Calculated properties

Within DFT-PBE, tetragonal NbZrPb2O6 (I4mm) is found to have an electronic DOS in a window of about ±0.2 eV centered on the Fermi energy of 0.375 states/eV per atom.
Within DFT-PBE, trigonal TiZrHfN3 (P3m1) (uniaxially strained by +2.4% along [11-20]) is found to have an electronic DOS in a window of about ±0.2 eV centered on the Fermi energy of 0.348 states/eV per atom.
orthorhombic Si5C3Ge2 (Imm2) (under biaxial strain of +3% in the (001) plane) was studied in DFT-r2SCAN, where its electronic DOS in a window of about ±0.2 eV centered on the Fermi energy equals 0.066 states/eV per atom and its average in-plane stress (tensile positive) equals 6.467 GPa.
rhombohedral CuIr (R-3m) (starting from the CuPt-type structure) was studied in DFT-r2SCAN, where its electronic DOS in a window of about ±0.2 eV centered on the Fermi energy equals 1.105 states/eV per atom and its ⟨vF⟩ equals 3.834 10⁵ m/s.